roquesite (CuInS2), Sc at the In position, on 1 of 8 sublattice sites
functional: PBE
cell parameter a: 5.570 Å
cell parameter along the c axis: 11.23 Å
⟨dNN⟩ (dopant site, 4-fold coordination): 2.478 Å
atomic volume change ΔΩ/Ω0: -0.417 %

In2GaAlN4 (space group Cm)
functional: r2SCAN
cell parameter a: 11.01 Å
b: 3.311 Å
cell parameter along the c axis: 5.809 Å
angle between the a and c axes of the conventional cell: 99.88 deg

CuPt-ordered GaAlAs2
functional: LDA
cell parameter a: 3.981 Å
cell parameter along the c axis: 19.50 Å

CuCdAsBr, freestanding sheet
functional: PBEsol
cell parameter a: 3.905 Å
out-of-plane distance between the outermost atoms: 4.165 Å

MoSSe, freestanding sheet
functional: PBE
cell parameter a: 3.250 Å
b: 5.622 Å
out-of-plane distance between the outermost atoms: 3.374 Å

TiPtSe2Te2 (space group P-3m1)
functional: rev-vdW-DF2
cell parameter a: 3.823 Å
cell parameter along the c axis: 11.37 Å

BaAl2Te4 (space group I422)
functional: PBEsol
cell parameter a: 8.462 Å
cell parameter along the c axis: 6.649 Å
crystallographic density Dx: 4.894 g/cm3
avg. NN distance rNN: 2.768 Å
shortest interatomic distance d_min: 2.637 Å

HfZrSnS6 (space group P3m1)
functional: PBE+D3(BJ)
cell parameter a: 3.632 Å
cell parameter along the c axis: 17.28 Å